C (Fd-3m), As on C's site next to Be on C's site, charge 0, spin 1/2, about C3v symmetry, nucleus: C with 4 C at 1.53 to 1.56 Å, 3.73 Å from the atom with the most spin, mean of 3 alike
functional: r2SCAN on HSE06 geometries
remark: in a test radical the isotropic part was over 25% off the all-electron value
isotropic ¹³C hyperfine coupling constant: 12.0 MHz
dipolar ¹³C hyperfine coupling constant T (A∥ = a_iso + 2T): 3.90 MHz

4H-SiC (P63mc), Tc on Si's site, 4H polytype, charge +1, spin 1, on the quasi-cubic site of Si, about C3v symmetry, nucleus: C with 4 Si at 1.88 to 1.89 Å, 4.81 Å from the atom with the most spin, mean of 3 alike
functional: PBEsol on HSE06 geometries
isotropic ¹³C hyperfine coupling constant: 1.38 MHz
dipolar ¹³C hyperfine coupling constant T (A∥ = a_iso + 2T): 0.46 MHz
spin density integrated over the atom's Voronoi cell: 0.006 electrons